Computed values

PET-MAD-S 1.6 (machine-learned potential) run on ZrTi₃Ge₂ (I4mm) finished: C44 = 63.69 GPa, Poisson's ratio (Voigt–Reuss–Hill average) = 0.281
HSE06 run on Li₃Pb (Fm3̄m), under 3 GPa pressure finished: min. optical phonon freq. at Γ (imag. as negative) = 227.3 1/cm
rVV10 run on SiAsS (P1̄), uniaxial strain ε = +1.2% along [100] finished: calculated band gap = 0.97 eV
r2SCAN run on MgGa₂Ge (P4/mmm) (remark: doubtful: it relaxed to a cell whose proportions differ from the given one's by over 8%) finished: density of states within about 0.2 eV of the Fermi energy = 0.388 states/eV per atom, mean carrier speed at the Fermi energy = 10.44 10⁵ m/s, Voigt–Reuss–Hill shear modulus = 12.37 GPa, E_VRH = 34.73 GPa, C11 = 98.68 GPa, C12 = 47.48 GPa
PBEsol run on MnPd₅ (P6̄2m), [11̄00]–[112̄0] shear strain: +4.5% (remark: not the ground state) finished: mean nearest-neighbor separation = 2.677 angstrom, shortest bond length from Mn to its first coordination sphere = 2.673 angstrom, longest center-to-vertex distance in the Mn coordination polyhedron = 2.803 angstrom
HSE06 run on SmIrPt (Imma) finished: calculated band gap = 0.00 eV
GFN1-xTB (tight binding) run on Al4NP3 (Amm2), +1.5% biaxial strain in the (001) plane finished: E_strained − E_unstrained = 2.677 meV per atom, mean in-plane stress σ∥ (positive = tensile) = 1.453 GPa
r²SCAN+D3(BJ) run on Nb₂SnS₂Se₄ (P3m1) finished: density of states within about 0.2 eV of the Fermi energy = 0.486 states/eV per atom
r2SCAN run on Mg₄ZnS₃Se₂ (R3m), (0001) biaxial strain, ε = -1% (remark: without LO-TO splitting) finished: highest optical phonon frequency at Γ = 408 1/cm
r2SCAN run on InGa₃PSb₃ (P3m1), uniaxial strain ε = -2% along [11̄00] finished: mean strain normal to the load axis = 0.498 %
PBEsol run on ZrSi (Cmcm) finished: λep = 0.229, electron mean free path at 300 K = 10.40 nm
HSE06 run on Ti₄NiCu (P4/mmm) finished: E_f = -0.19 eV per atom